Computed values

Formula & Case & Functional & Remark & Result \\
\hline
near-interface Si DB (back bonds to 2 Si + 1 O) in HfO₂/SiO₂/Si(001) model 2 & 0.5 Å into the Si from interface 1, the upper (001) face of Si against SiO2, total charge +1, reaction: Si-H + H on an anion → bare Si + H2 & DFT-HSE06 & one path at one site in one model; this method missed its lab check & transition-state energy relative to the isolated neutral dangling bond, gas-phase H₂ and a hole at the Si valence-band maximum 0.40 eV; final-state energy minus the summed energies of the lone neutral dangling bond, gas-phase H₂ and a hole at the Si valence band edge -0.32 eV \\
Si(001) surface covered with Si₄O₅N₂ & Si dangling bond (backed by three Si, a centre of the Pb family) near the interface, 0.9 Å into the Si from interface 1, total charge +1, reaction: among the atoms of Si-H + H in a bond of the channel, a step that breaks Si-H and Si-H and forms Si-Si and H-H & DFT-HSE06 & one path at one site in one model; a more direct path may be much lower; the H2 is bound to the site; this method missed its lab check & transition-state energy relative to the isolated neutral dangling bond, gas-phase H₂ and a hole at the Si valence-band maximum 0.39 eV \\